DFT results

compound & symmetry & system & method & remark & E$_{form}$ [eV] \\
\hline
Al$_8$Fe$_4$Nd & I4/mmm, tetragonal & neutral aluminum-site vacancy (14-fold site), 26-atom cell, from the pure elements & r2SCAN meta-GGA & doubtful: it includes the strain energy of another functional's geometry & 2.28 \\